Computed values

Crystal & System & Theory & Ge-Se Wiberg bond order (bond to the leaving group) & Intrinsic atomic orbital charge on the central Ge [e] & Intrinsic atomic orbital charge on the leaving Se [e] \\
\hline
first intermediate along the aqueous acid-hydrolysis pathway, with H₃O⁺, for the Ge-Se bond of GeH₂(OH)-SeGeH₃ (GeSe cluster) & 3 further explicit waters, etchant at 1 mol/L, associative path; at this point: with the bond whole & ωB97M-V/SMD//B3LYP-D4 & 0.78 & 0.93 & 0.12 \\